First-principles data

1. SrLa2Hg3 (P4/mmm): PBEsol E_f -0.57 eV/atom
2. TiZr2S6 (C2/m): r2SCAN+D3(BJ) theoretical energy gap 0.71 eV
3. ordered Cd0.25Hg0.75Te (Amm2): SCAN+rVV10 volume per atom 35.9 Å^3/atom
4. AgAl3P2Te2 (P-4m2): PBEsol elastic tensor component C13 53.57 GPa, elastic tensor component C33 92.70 GPa, elastic tensor component C44 27.98 GPa, Hill-averaged Poisson ratio 0.330, longitudinal sound speed in the polycrystalline material 4.856 km s⁻¹, vt (polycrystal) 2.446 km s⁻¹